DFT results

| crystal | space group | case | theory | atomic volume [Å³ per atom] |
|---|---|---|---|---|
| HfO3 | Cmcm | +0.5% biaxial strain in the (010) plane | rev-vdW-DF2 | 12 |
| AlIrTcTa | P4̄3m | - | LAK | 15 |